Calculated properties

We ran rev-vdW-DF2//r2SCAN+rVV10 on the reaction [CH3O3S]* + Ru(tmm)(CO)3 → [CH3O3S]Ru(tmm)(CO)2* + CO (Ru(tmm)(CO)3 = tricarbonyl(trimethylenemethane)ruthenium) at a full inhibitor layer of methanesulfonic acid (bound by MeSO3H + OH* → CH3SO3* + H2O; 0.7 per nm²) on methylated a-SiO2 (SiOCH model) with 2.8 Si-CH3 and 1.4 OH per nm² (1.45 nm² supercell) (remark: not checked against measurements; one patch of a glass that a learned potential made; the slab may have a lower form) and found that its E(adsorbed products) − E(separated reactants) is 1.23 eV and its reaction energy including product desorption, relative to the separated reactants is 1.26 eV. We ran rev-vdW-DF2 on Ru(C2H5)(CO)(ads) → Ru(CO)(ads) + C2H5(ads) on Ru(0001) (remark: this method puts whole depositions too far uphill) and found that its ΔE_rxn (species adsorbed separately) is 0.20 eV. We ran r2SCAN+rVV10//rev-vdW-DF2 on the reaction Ni(Me-amd)2* + H* → Ni(Me-amd)* + HMe-amd* on Al/Ni-terminated NiAl(110) (HMe-amd: N,N'-dimethylacetamidine, Me-amd: N,N'-dimethylacetamidinate) (remark: this method puts whole depositions too far uphill) and found that its ΔE_rxn (species adsorbed separately) is 0.37 eV. We ran r2SCAN+rVV10 on the reaction Si-H* + Ge2H6 → Si-GeH2(GeH3)* + H2 on H-terminated Si(100)-(2×1), one H per surface dimer atom (1.18 nm² supercell) (remark: not checked against measurements) and found that its reaction energy (from the separated reactants to the separated products, with the product in its lowest form found) is -0.44 eV. We ran rev-vdW-DF2 on the elementary step HF(ads) + O(ads) → OH(ads) + F(ads) on Mo(111) (remark: not checked against measurements) and found that its ΔE_rxn (species adsorbed separately) is -0.89 eV. When the reaction SiBrI3* → SiI3* + Br* on Si-terminated NbSi2(10-12) is calculated with optB88-vdW//rev-vdW-DF2 (remark: not checked against measurements), the ΔE_rxn (species adsorbed separately) is -1.46 eV. When the reaction MoCl5 → MoCl4* + Cl* on hydroxylated m-ZrO2(-111), bridging OH coverage 4.5 nm⁻² (1.33 nm² supercell) is calculated with r2SCAN+rVV10 (remark: not checked against measurements; other bonds change too), the E(adsorbed products) − E(separated reactants) is -3.63 eV. When the reaction BuSH → SH* + C4H9* (BuSH = butanethiol) on clean Ta(110) (1.23 nm² supercell) is calculated with RPBE//r2SCAN+rVV10 (remark: not checked against measurements), the ΔE_rxn (separated reactants → adsorbed products, surface annealed) is -2.28 eV. When CHCHO(ads) → HCO(ads) + CH(ads) on Ni(111) is calculated with optB88-vdW//rev-vdW-DF2 (remark: not checked against measurements), the ΔE_rxn (species adsorbed separately) is 0.11 eV. When the reaction Al-O + HF → Al-F + H-O of one molecule with one Al-O bond in vitreous Al2SiO5 (mean of representative bonds, n = 3) is calculated with PBE0-D3(BJ) on r2SCAN+rVV10 geometries (remark: the same calculation in r2SCAN+rVV10 missed its lab check on reaction energies; a learned potential made the glass; the search is unsure in glasses with a metal; many such bonds gave no path; at some sites the attacked bond doesn't fully break), the ΔEr with respect to the isolated gas molecule and the empty glass host (exothermic if < 0) is -0.03 eV. We ran rev-vdW-DF2 on the reaction SiCl2* → SiCl* + Cl* on Ni/Si-terminated NiSi(010) (axes b < a < c) (remark: not checked against measurements) and found that its ΔE_rxn (species adsorbed separately) is -0.34 eV. We ran rev-vdW-DF2//r2SCAN+rVV10 on the etch step (*Ge)2(*GeCl)GeCl → the surface without it + GeCl2(g) (GeCl2 leaving, with its neighbour's Cl) on Cl-terminated Ge(100)-(2×1), one Cl per dimer atom (1.28 nm² surface cell) (remark: r2SCAN+rVV10 missed its lab check on desorption; for the first to leave a perfect terrace) and found that its reaction energy to the separated products is 2.65 eV. We ran optB88-vdW//rev-vdW-DF2 on the splitting of surface-bound Ta(NH2)Cl2 into surface-bound TaCl2 and NH2 on the nitrogen-terminated (10-11) face of the epsilon phase of TaN (remark: this method puts whole depositions too far uphill) and found that its ΔE_rxn (species adsorbed separately) is -0.33 eV. When the etch step *Ga + *NH2 + HBr(g) → *Ga-Br + NH3(g) (HBr turning NH2 into NH3) on GaN(10-10) with each topmost Ga capped by one NH2 and each topmost N by one H (0.99 nm² surface cell) is calculated with r2SCAN+rVV10 (remark: not checked against measurements), the energy of reaction for infinitely separated reactants and products is -1.07 eV and the net energy change from separated reactants to separated products at the best site located is -1.21 eV. We ran PBE0-D3(BJ) on r2SCAN+rVV10 geometries on the reaction Si-O + HCl → Si-Cl + H-O of one molecule with one Si-O bond in amorphous silicon oxycarbide with 9% C and no H (modelled as Si42C10O64) (at one 1.68 Å bond picked for a low product, with the attacked Si bonded to 3 O and 1 C, and the leaving O to 2 Si at an angle of 125° to the bond) (remark: the same calculation in r2SCAN+rVV10 missed its lab check on reaction energies; the glass is a bond-switching model) and found that its ΔEr with respect to the isolated gas molecule and the empty glass host (exothermic if < 0) is -1.18 eV. When the reaction Ru(tmm)(CO)3 → Ru(tmm)(CO)2* + CO (Ru(tmm)(CO)3 = tricarbonyl(trimethylenemethane)ruthenium) on non-crystalline Ta2O5 with 4.7 surface OH groups per square nanometer (1.27 nm² supercell) is calculated with HSE06-D3(BJ)//r2SCAN+rVV10 (remark: not checked against measurements; one patch of a glass that a learned potential made; the slab has a lower form), the E(adsorbed products) − E(separated reactants) is 0.01 eV, the reaction energy including product desorption, relative to the separated reactants is 0.31 eV and the ΔE_des (gaseous product) is 0.30 eV.